Computed values

As measured, unstrained ZnS (phase not stated) has a hole mass of 0.58 m_e. PBE predicts that 8H-ZnS (P63mc) (+0.8% biaxial strain in the (0001) plane) has a hole mass (harmonic mean over directions) of 0.395 m_e, an energy relative to the unstrained cell of 0.912 meV/atom and a mean in-plane stress, positive in tension of 1.095 GPa.
optB88-vdW predicts that WMo3Se8 (Pmm2) (-1.5% biaxial strain in the (010) plane) has a hole mass (harmonic mean over directions) of 1.072 m_e, an energy relative to the unstrained cell of 6.380 meV/atom and a mean in-plane stress, positive in tension of -3.242 GPa.
PBE+D3(BJ)-ATM gives InGaAl2N4 (P-6m2, hexagonal) (pressure: 4 GPa) a hole mass (harmonic mean over directions) of 0.602 m_e.
r2SCAN predicts that Al6Sb5As (Pm, monoclinic) has a hole mass (harmonic mean over directions) of 0.211 m_e.
LDA predicts that SnSi5 (Imm2, orthorhombic) has a hole mass (harmonic mean over directions) of 0.198 m_e, a shear modulus (Hill average) of 56.76 GPa and a Young's modulus (Hill average) of 139.4 GPa.
optB88-vdW predicts that InB3N3As (Pmm2) (remark: doubtful) has a hole mass (harmonic mean over directions) of 0.524 m_e.
PBE predicts that MgCaO2 (R-3m, rhombohedral) ((11-20)-plane biaxial strain: +2%) has a hole mass (harmonic mean over directions) of 0.930 m_e, an energy relative to the unstrained cell of 7.791 meV/atom and a mean in-plane stress, positive in tension of 5.013 GPa.
PBE+D3 predicts that CdHgI4 (P-4m2) has a hole mass (harmonic mean over directions) of 0.561 m_e, a shear modulus (Hill average) of 5.33 GPa, a Young's modulus (Hill average) of 14.18 GPa, an elastic constant C11 of 31.68 GPa and an elastic constant C12 of 3.74 GPa.
PBEsol predicts that Sr2ScNbO6 (I4/m, tetragonal) (+3% uniaxial strain parallel to [100]) (remark: doubtful) has a hole mass (harmonic mean over directions) of 2.069 m_e.
LDA gives PbHf2SiO8 (P2, monoclinic) (remark: doubtful) a hole mass (harmonic mean over directions) of 1.814 m_e.
LDA predicts that PbGeSi4N8 (R3m) has a hole mass (harmonic mean over directions) of 0.941 m_e.
PBEsol predicts that cubic perovskite RbZnF3 (Pm-3m, cubic) (biaxially strained by +2% in the (110) plane, cell otherwise fixed) (remark: doubtful) has a hole mass (harmonic mean over directions) of 1.259 m_e.